DFT results

r2SCAN gives the (010) surface plane of CaPtIn2 (No. 63) a work function of 3.03 eV. HSE06, as a correction to r2SCAN+rVV10 gives the (11-20) surface plane of CdAlSbTe (No. 160) an ionisation energy by HSE06 of 5.31 eV and an electron affinity by HSE06 at the most stable face of 3.30 eV. Experiment gives W10O29 (P2/m) a density of 7.16 g/cm³ (monoclinic, X-ray density). r2SCAN+U+rVV10 gives W10O29 (P2/m) a density of 7.13 g/cm³, an energy above competing phases of 15 meV/atom and a states at Fermi level of 0.11 per eV per atom. As measured, GaP0.75As0.25 (alloy, F-43m) has a band gap of 2.12 eV (300 K, indirect, single-crystal epitaxial film, optical measurement). HSE06 gives Ga4AsP3 (No. 38) a computed least direct gap of 2.11 eV and a computed band gap with spin-orbit coupling of 1.95 eV.